First-principles data

crystal & case & method & remark & core-level In 3d binding-energy shift (relative to its element's mean in the defect-free film) [eV] \\
\hline
amorphous indium gallium zinc oxide with an atomic ratio of In:Ga:Zn = 3:2:1 & In atom (with a share of the trapped electrons; neighbours O at 2.10, 2.16, 2.25 and 2.35 Å; nearest metal In at 2.94 Å; 1.9 Å from the defect) at an O vacancy with one H 2.4 Å away (charge -1; as H on metal; the missing O was bonded to 1 In, 1 Ga and 2 Zn; the metals nearest to the vacant site are In at 1.7 Å, In at 1.9 Å, Ga at 2.5 Å, In at 2.5 Å and In at 3.4 Å) & r2SCAN ΔSCF & not checked against measurements; a learned potential made the glass; it may ionize in a larger cell; metals trap two of the electrons, and in HSE06 such forms are almost never as stable as charge +1; without the cell's charged background, about 0.2 eV higher per unit of positive charge & -0.70 \\